DFT results

formula; case; theory; remark; result
H-Si(110) surface with each top Si atom singly terminated; etch step (*Si)(*SiH)2Si(OH) + H2O(g) → (*SiH)2Si(OH)2 + *SiH (H2O breaking the Si-Si back bond), 1.25 nm² cell; rev-vdW-DF2//r2SCAN+rVV10; not checked against measurements; "energy change on adsorption of the intact reactant (negative if bound) -0.38 eV; E_rxn (product minus isolated reactants) -0.44 eV"
hydroxylated (101) surface of α-cristobalite SiO₂, 4.9 OH nm⁻², all single silanols; reaction O-H* + Si(nPr)Cl3 → O-Si(nPr)Cl2* + HCl (first ligand exchange), 1.63 nm² cell; ωB97M-V//r2SCAN+rVV10; not checked against measurements; "energy of adsorption before reaction, with negative values for bound states -0.65 eV; reaction energy ΔE, separated reactants → separated products -0.53 eV; E_rxn at the most stable site found (separated products vs. separated reactants) -0.70 eV; energy of reaction from isolated reactants to adsorbed products, before any product desorbs -0.99 eV; desorption energy of the gaseous product 0.46 eV"